First-principles data

At the DFT-PBEsol level, Ni2P (space group P-62m) (r2SCAN structure) shows an areal ballistic conductance for transport normal to the (0001) plane of 0.686 ×10¹⁵ S/m², an areal ballistic conductance for transport normal to the (10-10) plane of 0.650 ×10¹⁵ S/m², an areal ballistic conductance for transport normal to the (11-20) plane of 0.666 ×10¹⁵ S/m² and an areal ballistic conductance for transport normal to the (10-11) plane of 0.655 ×10¹⁵ S/m².
At the r2SCAN+rVV10 level, the reaction [C5H7O2]* + Mo(C6H6)2 → [C5H7O2]Mo(C6H6)* + C6H6 at a full inhibitor layer of acetylacetone (enol) (bound by Hacac → C5H7O2* + ½ H2; 3.4 per nm²) on bare TiN(100) (1.78 nm² cell) (remark: not checked against measurements; a higher saddle may lie on the way; a spectator ligand has slipped on or left its metal; an unconfirmed saddle; its electronic state is in doubt) shows a transition-state energy relative to the adsorbed state of 4.03 eV.
According to ωB97M-V/SMD//B3LYP-D4, the aqueous cleavage of the Si-O bond of Si(C3H7)(OH)2-OSiH3 (a cluster model of a low-k film or a silane's monolayer) by HF2⁻ (plus 3 explicit H2O, etchant conc. 1 M, proceeding associatively) (remark: this method missed its lab check) has a free energy of the pre-reaction complex with respect to the isolated reactants at 25 °C of 13.6 kJ mol⁻¹, a first transition-state free energy referenced to the reactants at infinite separation (silicon–fluorine bond formation, 25 °C) of 62.2 kJ mol⁻¹, a ΔG(INT) vs. separated reactants (adduct, 25 °C) of 46.8 kJ mol⁻¹, a ΔG‡ of the second TS (Si–O scission with H transfer, 25 °C) measured from the separated reactants of 55.4 kJ mol⁻¹ and a relative free energy of the product complex (PC) at 25 °C, with the sum of the isolated reactants set to zero of 18.3 kJ mol⁻¹.
At the r2SCAN on r2SCAN+rVV10 geometries level, a surface O atom (bonded to H and Ge, and to Hf of the adsorbate; 0.1 Å above the adsorbate-free surface's top heavy atom) beside the adsorbed product of the step O-H* + HfCl4 → O-HfCl3* + HCl on Ge(100)-(2×1), with one OH and one H on each dimer, and every OH on the same side of the row (coverage 0.78 per nm²) (remark: the product may have lower forms) shows a net Bader charge of the oxygen atom in the ground state of -1.30 e and a QTAIM charge of O in the presence of the core hole, including the hole's charge of -0.86 e.